DFT results

Within HSE06 hybrid DFT, Cl$_{6}$Cu$_{2}$Sn (space group R3, no. 146) is found to have a calculated band gap of 2.17 eV. Within r²SCAN+U, BaF$_{6}$FeLi (space group P312, no. 149) is found to have a calculated band gap of 3.98 eV. RbS$_{3}$Sn (space group P$\bar{1}$, no. 2) was studied in HSE06 hybrid DFT, where its calculated band gap equals 2.51 eV. tin(IV) fluoride (SnF$_{4}$) (space group Cmmm, no. 65) was studied in HSE06 hybrid DFT, where its calculated band gap equals 5.76 eV. BaLu$_{2}$O$_{4}$ (space group Cmcm, no. 63) was studied in HSE06 hybrid DFT, where its calculated band gap equals 4.38 eV. ClCrSm$_{8}$Te$_{13}$ (space group Cmc2$_{1}$, no. 36) was studied in r²SCAN+rVV10 (remark: 4f levels left out), where its calculated band gap equals 0.00 eV. Al$_{2}$Ba$_{2}$CuF$_{14}$Mn (space group C2/c, no. 15) was studied in HSE06 hybrid DFT, where its calculated band gap equals 4.27 eV. Within HSE06 hybrid DFT, Al$_{2}$Cd$_{3}$O$_{12}$Si$_{3}$ garnet is found to have a calculated band gap of 4.96 eV. Within r²SCAN+rVV10, PS$_{3}$Te$_{4}$Y$_{8}$ (space group R$\bar{3}$m, no. 166) is found to have a calculated band gap of 0.00 eV. Within HSE06 hybrid DFT, orthorhombic KCdF3 (space group Pnma) is found to have a calculated band gap of 5.42 eV. Within HSE06 hybrid DFT, FMnO (space group C2/m, no. 12) is found to have a calculated band gap of 3.03 eV. Br$_{2}$Ca$_{3}$N$_{2}$Sr (space group Pm, no. 6) was studied in HSE06 hybrid DFT, where its calculated band gap equals 3.32 eV. CuRu$_{4}$Zr$_{5}$ (space group P4/mmm, no. 123) was studied in r2SCAN meta-GGA, where its calculated band gap equals 0.00 eV. AuI$_{6}$Mn (space group C2/m, no. 12) was studied in HSE06 hybrid DFT, where its calculated band gap equals 0.00 eV. MgO$_{5}$Pb$_{2}$ (space group Cmcm, no. 63) was studied in r2SCAN meta-GGA, where its calculated band gap equals 0.73 eV. Ag$_{2}$F$_{8}$Ni (space group P2$_{1}$/c, no. 14) was studied in HSE06 hybrid DFT, where its calculated band gap equals 2.30 eV.